Computed values

With HSE06, we obtain for Mo on Hf's site in monoclinic HfO2 [P21/c] (charge +1, spin 1/2, about C1 symmetry, nucleus: Hf with 7 O at 2.03 to 2.24 Å, 3.29 Å from the atom with the most spin) (remark: hardly checked against measurements for such a metal; the isotropic part lacks core polarization) a principal ¹⁷⁷Hf hyperfine value (smallest in size) of 8.34 MHz, a principal ¹⁷⁷Hf hyperfine value (middle in size) of 8.75 MHz and a principal ¹⁷⁷Hf hyperfine value (largest in size) of 10.1 MHz.